formula  space group  functional  result
NaLi2ScBr6  C2  r2SCAN+rVV10  electron effective mass in a direction tilted 7 degrees from the a axis 3.9 m_e; electron mass parallel to the b-axis 5.7 m_e; electron effective mass at 7° from the normal to the ab plane 7.0 m_e
Na2LiRhCl6  R3  r2SCAN  electron effective mass in the ab plane 13 m_e; me* along c 11 m_e
Sr2P7Cl  C2/c  r2SCAN+rVV10  electron effective mass at 5° from the c axis 2.9 m_e; conduction-band effective mass 5° off the bc-plane normal 8.7 m_e; electron mass parallel to the b-axis 10 m_e
VO2  Pbca  r2SCAN+U  me* along c 0.71 m_e; electron mass parallel to the b-axis 0.93 m_e; electron effective mass along a 3.9 m_e
NaSrAuSe₂  No. 13  r2SCAN+rVV10  effective mass of electrons in the [101] direction 0.31 m_e; electron mass parallel to the b-axis 0.72 m_e; conduction-band effective mass at 7° from [101̄] 1.2 m_e
Mg₅CrSe₆  No. 12  r2SCAN  electron mass parallel to the b-axis 2.5 m_e; effective mass of electrons in the [101] direction 3.4 m_e; effective mass of electrons in the [101̄] direction 7.4 m_e
K₂CdGeSe₄  No. 82  r2SCAN+rVV10  electron effective mass in the ab plane 0.31 m_e; me* along c 0.36 m_e
NaTl(BH₄)₂  No. 166  r2SCAN  electron effective mass in the ab plane 0.86 m_e; me* along c 0.56 m_e